First-principles data

an N vacancy near the interface of SiO2 on Si3N4, 0.3 Å into the amorphous Si3N4 from interface 2, at a site bonded to 3 Si; TASK (remark: one site in one model; a metastable level in HSE06; the same calculation in HSE06 missed its lab check); transition level above valence band of amorphous Si3N4 (+1/0) 2.96 eV; transition level above valence band of amorphous Si3N4 (0/-1) 1.59 eV